Computed values

Calculations on BaIrPtS6 in P312, No. 149 with LDA (remark: doubtful: it includes the strain energy of another functional's geometry) yield a heat of formation of -0.7 eV/atom. With PBEsol+DMFT, we obtain for the (100) surface of PdAgF4 in C2/m (7.1 Å film) a maximum long-time d-shell magnetic moment in the paramagnetic phase of 1.603 μ_B and a highest instantaneous on-site magnetic moment of the d electrons of 1.727 μ_B. Calculations on SrPdAl3(100) surface in I4mm, No. 107 (d_slab = 13.0 Å) with MACE-MPA-0 (machine-learned potential) yield a surface energy γ of 1.0 J/m2. With SevenNet-0 (machine-learned potential), we obtain for Zr incorporated on the Ti sublattice in TiV2N in P4/nmm, No. 129 (1/8 substitution) an energy of substitution of 0.5 eV. With GAM, we obtain for Nb6Co5Rh in C2/m, No. 12 (remark: doubtful: it includes the strain energy of another functional's geometry) a ΔE_mix vs. P2/m NbRh and P2/m NbCo of 12.46 meV/atom. Calculations on the (010) surface of PbCuF4 in C2/m (11.5 Å film) with HSE06 (remark: doubtful: the cells may differ in a second way, such as a distortion that only some of them made, so their differences needn't come from the stated change) yield a calculated band-gap energy of 3.8 eV. Calculations on a neutral Sc-on-Ir antisite defect in Sc5Ir3 in P6_3/mcm, No. 193 (32-atom supercell) with MS-B86bl yield a D(E) averaged from about 0.4 eV below to about 0.4 eV above E_F of 0.861 states/eV per atom. Calculations on Ca5MnP4(010) surface in Cm, No. 8 (d_slab = 4.0 Å) with r2SCAN+rVV10 (remark: not the ground state) yield a largest local magnetic moment (spin contribution) of 4.144 μ_B. With r2SCAN+SOC, we obtain for Hf4VC5 in I4/mmm a D(E) averaged from about 0.4 eV below to about 0.4 eV above E_F of 0.289 states/eV per atom. Calculations on MgVGaO4 in Imma with r2SCAN (remark: doubtful: the cells may differ in a second way, such as a distortion that only some of them made, so their differences needn't come from the stated change) yield a D(E) averaged from about 0.4 eV below to about 0.4 eV above E_F of 0.268 states/eV per atom. Calculations on bismuth sulphide (Bi2S3) in P-1, No. 2 with LDA yield a calculated largest energy gap near the Fermi level of 0.570 eV and a calculated E_LUMO − E_HOMO of 0.570 eV. Measurements on Bi2S3 (Pnma) find a band gap of 1.3 eV (298 K). With r2SCAN, we obtain for a neutral Rh vacancy in ZrRhNiIn in F-43m (32-atom cell) a mean outward displacement of first-shell atoms from the defect site of -0.056 Å and a max. displacement of host atoms of 0.076 Å.